Calculated properties

BEEF-vdW on rev-vdW-DF2 geometries predicts that an ordered monolayer of the alcohol C12H26O (R-OH → RO* + ½ H2, R = dodecyl) on Mo(110) (clean surface) (remark: this kind of calculation missed its lab check) has a grafting density giving the lowest per-molecule energy (of 3.58, 4.09 and 4.77) of 3.58 molecules/nm².